DFT results

| formula | space group | system | method | remark | result |
|---|---|---|---|---|---|
| Ga2NAs | R3m | - | mBEEF | - | density of states within about 0.2 eV of the Fermi level 0.118 states/eV per atom |
| Ga3GeMg6Si2 | #5 | -2.4% equibiaxial strain in (001) | DFT-r2SCAN | - | density of states within about 0.4 eV of the Fermi level 0.176 states/eV per atom; energy relative to the unstrained cell 10.48 meV/atom; mean in-plane stress, positive in tension -3.601 GPa |
| MoMn2Al | Fm-3m | -3% biaxial strain in the (001) plane | DFT-PBEsol | without LO-TO splitting | top optical phonon 389 cm⁻¹ |
| Ge2MgS2Se | #71 | - | DFT-PBEsol | - | volume 19.6 Å³ per atom |